Simulation summary

Task: estimate the HSE06 on r2SCAN geometries result for an O atom (neighbours Zn at 1.94 Å (which has 4 O), Zn at 2.05 Å (4 O), In at 2.19 Å (6 O), Zn at 2.22 Å (5 O); 2.35 Å from the defect) at interstitial H (charge 0; as H on metal; nearest metals Zn at 1.8 Å, Zn at 2.1 Å, In at 2.6 Å, Zn at 2.8 Å and In at 3.1 Å) in amorphous InGaZnO4 quenched at 3 K/ps (remark: a learned potential made the glass; the structure isn't a minimum in HSE06; this form is never the stable one in HSE06).
Answer: Ns↑ − Ns↓ in the atom's PAW sphere 0.003 electrons and p spin population ρp inside the atom's PAW sphere 0.093 electrons

Q: What does HSE06 on r2SCAN geometries give for a Zn atom (neighbours O at 1.95, 1.97, 1.98 and 2.00 Å; nearest metal Zn at 2.72 Å; 4.87 Å from the defect) at an O vacancy holding one H (charge 0; as H on metal; the missing O was bonded to 2 Ga and 2 Zn; nearest metals Ga at 1.8 Å, Ga at 1.8 Å, Zn at 2.3 Å, Zn at 2.3 Å and Zn at 3.5 Å) in amorphous Ga-Zn oxide (Ga:Zn = 1:1) (remark: a learned potential made the glass; this form is never the stable one in HSE06)?
A: The Ns↑ − Ns↓ in the atom's PAW sphere is 0.004 electrons, the p spin population ρp inside the atom's PAW sphere is 0.003 electrons and the local d spin magnetization in the PAW sphere is 0.001 electrons.

Q: What does LAK on r2SCAN geometries give for a Ga atom (neighbours O at 1.85, 1.89 and 1.98 Å; nearest metal Ga at 3.14 Å; 2.42 Å from the defect) with the most spin in its sphere at an O vacancy holding one H (charge 0; as H on metal; the missing O was bonded to 3 Ga; nearest metals Ga at 2.2 Å, Ga at 2.4 Å, Ga at 2.6 Å, Ga at 3.1 Å and Ga at 3.3 Å) in amorphous Ga2O3 (remark: a learned potential made the glass; this form is never the stable one in HSE06)?
A: The Ns↑ − Ns↓ in the atom's PAW sphere is 0.229 electrons, the p spin population ρp inside the atom's PAW sphere is 0.135 electrons and the local d spin magnetization in the PAW sphere is -0.005 electrons.

Q: What does LAK on r2SCAN geometries give for an O atom (neighbours Ga at 1.88 Å (which has 3 O), Ga at 1.88 Å (5 O), Zn at 2.32 Å (5 O), In at 2.51 Å (5 O); 3.17 Å from the defect) at an O vacancy (charge +1; the missing O was bonded to 1 In and 2 Ga; nearest metals Ga at 1.6 Å, Ga at 2.0 Å, In at 2.5 Å, Zn at 3.4 Å and Zn at 3.5 Å) in amorphous indium gallium zinc oxide with an atomic ratio of In:Ga:Zn = 2:1:2 (remark: a learned potential made the glass; the structure isn't a minimum in HSE06; it may ionize in a larger cell; this form is never the stable one in HSE06)?
A: The Ns↑ − Ns↓ in the atom's PAW sphere is 0.004 electrons and the p spin population ρp inside the atom's PAW sphere is 0.053 electrons.

Q: What does LAK on r2SCAN geometries give for an O atom (neighbours Ga at 1.90 Å (which has 5 O), Ga at 1.94 Å (5 O), Ga at 1.98 Å (5 O), Zn at 2.15 Å (5 O); 2.46 Å from the defect) at interstitial H (charge 0; as H on metal; nearest metals Zn at 1.8 Å, Ga at 2.6 Å, Ga at 2.7 Å, Ga at 2.9 Å and Zn at 3.1 Å) in amorphous indium gallium zinc oxide with an atomic ratio of In:Ga:Zn = 2:3:1 (remark: a learned potential made the glass; this form is never the stable one in HSE06)?
A: The Ns↑ − Ns↓ in the atom's PAW sphere is 0.005 electrons and the p spin population ρp inside the atom's PAW sphere is 0.074 electrons.

Q: What does HSE06 on r2SCAN geometries give for an H atom (neighbours Zn at 1.71 Å (which has 4 O); nearest O at 2.17 and 2.43 Å) with the most spin in its sphere at an O vacancy holding two H (charge +1; as two H on metals; the missing O was bonded to 2 In and 1 Ga; nearest metals Ga at 1.7 Å, In at 2.1 Å, Zn at 3.1 Å, In at 3.3 Å and Zn at 3.3 Å) in amorphous indium gallium zinc oxide with an atomic ratio of In:Ga:Zn = 5:1:6 (remark: a learned potential made the glass; the structure isn't a minimum in HSE06; this form is never the stable one in HSE06)?
A: The Ns↑ − Ns↓ in the atom's PAW sphere is 0.254 electrons.

Q: What does HSE06 on r2SCAN geometries give for an O atom (neighbours Zn at 1.98 Å (which has 4 O), Zn at 2.06 Å (5 O), Zn at 2.08 Å (4 O), In at 2.36 Å (4 O); 2.64 Å from the defect) at an O vacancy (charge +1; the missing O was bonded to 1 In and 3 Zn; nearest metals In at 1.9 Å, Zn at 2.0 Å, Zn at 2.1 Å, Zn at 2.3 Å and Zn at 3.4 Å) in amorphous In-Zn oxide (In:Zn = 1:3) (remark: a learned potential made the glass; it may ionize in a larger cell; this form is never the stable one in HSE06)?
A: The Ns↑ − Ns↓ in the atom's PAW sphere is 0.008 electrons and the p spin population ρp inside the atom's PAW sphere is 0.066 electrons.

Q: What does DFT-r2SCAN give for a Ga atom (neighbours O at 1.81, 1.84, 1.86 and 1.87 Å; nearest metal Ga at 3.11 Å; 4.71 Å from the defect) at an O vacancy holding one H (charge 0; as H on metal; the missing O was bonded to 2 Ga and 1 Zn; nearest metals Ga at 1.6 Å, Ga at 1.9 Å, Zn at 2.2 Å, Ga at 3.2 Å and Ga at 3.3 Å) in amorphous indium gallium zinc oxide with an atomic ratio of In:Ga:Zn = 1:3:2 (remark: a learned potential made the glass; this form is never the stable one in HSE06)?
A: The Ns↑ − Ns↓ in the atom's PAW sphere is 0.003 electrons, the p spin population ρp inside the atom's PAW sphere is 0.002 electrons and the local d spin magnetization in the PAW sphere is 0.001 electrons.

Task: estimate the DFT-r2SCAN result for a Zn atom (neighbours O at 1.94, 1.96, 2.01 and 2.17 Å; H at 1.83 Å; nearest metal Zn at 2.67 Å; 1.83 Å from the defect) at interstitial H (charge 0; as H on metal; nearest metals Zn at 1.8 Å, Zn at 1.8 Å, Ga at 2.5 Å, Zn at 2.9 Å and Zn at 3.0 Å) in amorphous indium gallium zinc oxide with an atomic ratio of In:Ga:Zn = 1:1:2 (remark: a learned potential made the glass; the structure isn't a minimum in HSE06; this form is never the stable one in HSE06).
Answer: Ns↑ − Ns↓ in the atom's PAW sphere -0.012 electrons, p spin population ρp inside the atom's PAW sphere -0.004 electrons and local d spin magnetization in the PAW sphere 0.063 electrons

Q: What does DFT-r2SCAN give for a Ga atom (neighbours O at 1.82, 1.82 and 1.83 Å; nearest metal Ga at 2.90 Å; 1.79 Å from the defect) at an O vacancy (charge +1; the missing O was bonded to 2 Ga and 1 Zn; nearest metals Ga at 1.8 Å, Ga at 2.0 Å, Zn at 2.6 Å, Zn at 3.0 Å and Zn at 3.4 Å) in amorphous GaZnO_x (Ga/Zn = 1/5) (remark: a learned potential made the glass; this form is never the stable one in HSE06)?
A: The Ns↑ − Ns↓ in the atom's PAW sphere is 0.030 electrons, the p spin population ρp inside the atom's PAW sphere is 0.061 electrons and the local d spin magnetization in the PAW sphere is 0.016 electrons.

Q: What does LAK on r2SCAN geometries give for a Zn atom (neighbours O at 1.97, 1.99, 2.00 and 2.02 Å; nearest metal Zn at 2.80 Å; 4.6 Å from the defect) at an O vacancy (charge +1; the missing O was bonded to 1 Ga and 2 Zn; nearest metals Ga at 1.7 Å, Zn at 1.9 Å, Zn at 2.8 Å, Ga at 3.3 Å and Zn at 3.4 Å) in amorphous indium gallium zinc oxide with an atomic ratio of In:Ga:Zn = 1:1:4 (remark: a learned potential made the glass; this form is never the stable one in HSE06)?
A: The Ns↑ − Ns↓ in the atom's PAW sphere is 0.001 electrons, the p spin population ρp inside the atom's PAW sphere is 0.001 electrons and the local d spin magnetization in the PAW sphere is 0.001 electrons.

Task: estimate the HSE06 on r2SCAN geometries result for an In atom (neighbours O at 2.14, 2.16, 2.19, 2.30, 2.37 and 2.40 Å; nearest metal Zn at 3.27 Å; 4.62 Å from the defect) at an O vacancy (charge +1; the missing O was bonded to 2 In and 1 Zn; nearest metals In at 1.9 Å, In at 2.0 Å, Zn at 2.1 Å, Zn at 3.4 Å and Zn at 3.4 Å) in amorphous In-Zn oxide (In:Zn = 1:1) (remark: a learned potential made the glass; it may ionize in a larger cell; this form is never the stable one in HSE06).
Answer: Ns↑ − Ns↓ in the atom's PAW sphere 0.003 electrons, p spin population ρp inside the atom's PAW sphere 0.001 electrons and local d spin magnetization in the PAW sphere 0.000 electrons

Q: What does HSE06 on r2SCAN geometries give for an In atom (neighbours O at 2.15, 2.16, 2.22 and 2.23 Å; nearest metal Zn at 2.93 Å; 1.97 Å from the defect) with the most spin in its sphere at an O vacancy (charge +1; the missing O was bonded to 3 In; nearest metals In at 2.0 Å, In at 2.0 Å, In at 2.2 Å, Zn at 3.2 Å and Zn at 3.2 Å) in amorphous InZnO_x (In/Zn = 1/5) (remark: a learned potential made the glass; it may ionize in a larger cell; this form is never the stable one in HSE06)?
A: The Ns↑ − Ns↓ in the atom's PAW sphere is 0.090 electrons, the p spin population ρp inside the atom's PAW sphere is 0.054 electrons and the local d spin magnetization in the PAW sphere is 0.006 electrons.

Q: What does HSE06 on r2SCAN geometries give for an In atom (neighbours O at 2.11, 2.17, 2.19, 2.19, 2.22 and 2.23 Å; nearest metal Ga at 3.02 Å; 3.42 Å from the defect) at interstitial H (charge 0; as H on metal; nearest metals Ga at 1.9 Å, Zn at 2.6 Å, Ga at 2.7 Å, Ga at 2.8 Å and In at 2.9 Å) in amorphous indium gallium zinc oxide with an atomic ratio of In:Ga:Zn = 2:1:1 (remark: a learned potential made the glass; this form is never the stable one in HSE06)?
A: The Ns↑ − Ns↓ in the atom's PAW sphere is -0.001 electrons, the p spin population ρp inside the atom's PAW sphere is -0.001 electrons and the local d spin magnetization in the PAW sphere is 0.000 electrons.

Q: What does DFT-r2SCAN give for an In atom (neighbours O at 2.04, 2.08, 2.09, 2.22 and 2.29 Å; nearest metal Ga at 3.24 Å; 5.14 Å from the defect) at an O vacancy (charge +1; the missing O was bonded to 3 Ga; nearest metals Ga at 2.0 Å, Ga at 2.0 Å, Ga at 2.4 Å, In at 3.4 Å and Ga at 3.7 Å) in amorphous In-Ga oxide (In:Ga = 1:1) (remark: a learned potential made the glass; it may ionize in a larger cell; this form is never the stable one in HSE06)?
A: The Ns↑ − Ns↓ in the atom's PAW sphere is 0.010 electrons, the p spin population ρp inside the atom's PAW sphere is 0.003 electrons and the local d spin magnetization in the PAW sphere is 0.001 electrons.

Q: What does LAK on r2SCAN geometries give for a Ga atom (neighbours O at 1.91, 1.92, 1.94, 1.96 and 1.97 Å; nearest metal Ga at 3.15 Å; 4.36 Å from the defect) at an O vacancy (charge +1; the missing O was bonded to 4 Ga; nearest metals Ga at 1.9 Å, Ga at 2.2 Å, Ga at 2.3 Å, Ga at 2.4 Å and Ga at 3.5 Å) in amorphous InGaO_x (In/Ga = 1/5) (remark: a learned potential made the glass; it may ionize in a larger cell; this form is never the stable one in HSE06)?
A: The Ns↑ − Ns↓ in the atom's PAW sphere is 0.008 electrons, the p spin population ρp inside the atom's PAW sphere is 0.003 electrons and the local d spin magnetization in the PAW sphere is 0.001 electrons.

Q: What does LAK on r2SCAN geometries give for a Zn atom (neighbours O at 1.94, 1.95 and 2.01 Å; nearest metal Zn at 2.90 Å; 3.78 Å from the defect) at an O vacancy holding one H (charge 0; as H on metal; the missing O was bonded to 1 Ga and 3 Zn; nearest metals Zn at 1.7 Å, Zn at 1.9 Å, Zn at 2.3 Å, Ga at 2.7 Å and Zn at 3.3 Å) in amorphous Ga-Zn oxide (Ga:Zn = 1:2) (remark: a learned potential made the glass; this form is never the stable one in HSE06)?
A: The Ns↑ − Ns↓ in the atom's PAW sphere is 0.026 electrons, the p spin population ρp inside the atom's PAW sphere is 0.027 electrons and the local d spin magnetization in the PAW sphere is 0.008 electrons.

Task: estimate the DFT-r2SCAN result for an O atom (neighbours Ga at 1.86 Å (which has 3 O), Ga at 1.86 Å (5 O), Ga at 2.00 Å (6 O); 2.69 Å from the defect) at an O vacancy (charge +1; the missing O was bonded to 3 Ga; nearest metals Ga at 1.7 Å, Ga at 1.9 Å, Ga at 2.1 Å, Ga at 2.8 Å and Zn at 3.1 Å) in amorphous Ga-Zn oxide (Ga:Zn = 5:1) (remark: a learned potential made the glass; this form is never the stable one in HSE06).
Answer: Ns↑ − Ns↓ in the atom's PAW sphere 0.006 electrons and p spin population ρp inside the atom's PAW sphere 0.033 electrons

Task: estimate the DFT-r2SCAN result for a Zn atom (neighbours O at 1.88, 1.95 and 1.96 Å; H at 1.73 Å; nearest metal Zn at 2.89 Å; 1.73 Å from the defect) at an O vacancy holding one H (charge 0; as H on metal; the missing O was bonded to 3 In; nearest metals In at 1.9 Å, In at 2.1 Å, In at 2.5 Å, Zn at 2.6 Å and In at 3.6 Å) in amorphous indium gallium zinc oxide with an atomic ratio of In:Ga:Zn = 3:1:1 (remark: a learned potential made the glass; this form is never the stable one in HSE06).
Answer: Ns↑ − Ns↓ in the atom's PAW sphere 0.002 electrons, p spin population ρp inside the atom's PAW sphere 0.006 electrons and local d spin magnetization in the PAW sphere 0.006 electrons

Task: estimate the HSE06 on r2SCAN geometries result for an In atom (neighbours O at 2.08, 2.11, 2.17, 2.21, 2.28 and 2.47 Å; nearest metal Zn at 3.15 Å; 5.01 Å from the defect) at an O vacancy (charge +1; the missing O was bonded to 3 Ga; nearest metals Ga at 1.7 Å, Ga at 2.0 Å, Ga at 2.1 Å, Ga at 2.8 Å and Ga at 3.4 Å) in amorphous indium gallium zinc oxide with an atomic ratio of In:Ga:Zn = 1:4:1 (remark: a learned potential made the glass; this form is never the stable one in HSE06).
Answer: Ns↑ − Ns↓ in the atom's PAW sphere 0.006 electrons, p spin population ρp inside the atom's PAW sphere 0.002 electrons and local d spin magnetization in the PAW sphere 0.001 electrons

Q: What does DFT-r2SCAN give for a Ga atom (neighbours O at 1.85, 1.86 and 1.92 Å; nearest metal Zn at 2.85 Å; 1.82 Å from the defect) with the most spin in its sphere at an O vacancy (charge +1; the missing O was bonded to 2 Ga and 1 Zn; nearest metals Zn at 1.8 Å, Ga at 1.8 Å, Ga at 2.9 Å, Ga at 3.2 Å and Ga at 3.2 Å) in amorphous indium gallium zinc oxide with an atomic ratio of In:Ga:Zn = 1:2:1 (remark: a learned potential made the glass; this form is never the stable one in HSE06)?
A: The Ns↑ − Ns↓ in the atom's PAW sphere is 0.114 electrons, the p spin population ρp inside the atom's PAW sphere is 0.121 electrons and the local d spin magnetization in the PAW sphere is 0.006 electrons.

Q: What does DFT-r2SCAN give for an In atom (neighbours O at 2.08, 2.08, 2.14, 2.23 and 2.24 Å; nearest metal Ga at 2.93 Å; 4.87 Å from the defect) at an O vacancy (charge +1; the missing O was bonded to 4 In; nearest metals In at 2.1 Å, In at 2.2 Å, In at 2.3 Å, In at 2.7 Å and Ga at 3.6 Å) in amorphous In-Ga oxide (In:Ga = 2:1) (remark: a learned potential made the glass; this form is never the stable one in HSE06)?
A: The Ns↑ − Ns↓ in the atom's PAW sphere is 0.003 electrons, the p spin population ρp inside the atom's PAW sphere is 0.002 electrons and the local d spin magnetization in the PAW sphere is 0.000 electrons.

Task: estimate the DFT-r2SCAN result for an O atom (neighbours Ga at 1.87 Å (which has 4 O), Zn at 1.98 Å (4 O), Ga at 2.21 Å (4 O), Zn at 2.21 Å (4 O), Zn at 2.49 Å (5 O); 2.88 Å from the defect) at an O vacancy (charge +1; the missing O was bonded to 1 Ga and 2 Zn; nearest metals Zn at 1.8 Å, Ga at 1.8 Å, Ga at 2.8 Å, Zn at 2.9 Å and Zn at 3.4 Å) in amorphous indium gallium zinc oxide with an atomic ratio of In:Ga:Zn = 1:3:6 (remark: a learned potential made the glass; it may ionize in a larger cell; this form is never the stable one in HSE06).
Answer: Ns↑ − Ns↓ in the atom's PAW sphere 0.007 electrons and p spin population ρp inside the atom's PAW sphere 0.032 electrons

Q: What does LAK on r2SCAN geometries give for an In atom (neighbours O at 2.09, 2.16, 2.17 and 2.17 Å; nearest metal Zn at 2.99 Å; 1.67 Å from the defect) with the most spin in its sphere at an O vacancy (charge +1; the missing O was bonded to 2 In and 2 Zn; nearest metals In at 1.7 Å, Zn at 2.2 Å, Zn at 2.5 Å, In at 2.6 Å and Zn at 2.9 Å) in amorphous InZnO_x (In/Zn = 1/2) (remark: a learned potential made the glass; it may ionize in a larger cell; this form is never the stable one in HSE06)?
A: The Ns↑ − Ns↓ in the atom's PAW sphere is 0.094 electrons, the p spin population ρp inside the atom's PAW sphere is 0.091 electrons and the local d spin magnetization in the PAW sphere is 0.005 electrons.